Computed values

With r²SCAN, we obtain for ScHfZr3C4Sb [P63mc] a bulk modulus of 168 GPa.

Calculations on SrBePH [P3m1] with HSE06 yield a mean atomic volume of 15.2 Å³/atom.

With r²SCAN, we obtain for CaNa<sub>3</sub>O<sub>24</sub>Si<sub>8</sub>Ti<sub>4</sub> [P2, no. 3] a mean atomic volume of 11.1 Å³/atom.

Calculations on AgIn<sub>3</sub>Mn<sub>3</sub>PdRh<sub>4</sub> [P4/nmm, no. 129] with r²SCAN yield a maximum local magnetic moment of 4.09 μB, a saturation magnetization of 0.84 T and a magnitude of the spin polarisation of the Fermi-level density of states of 3 %.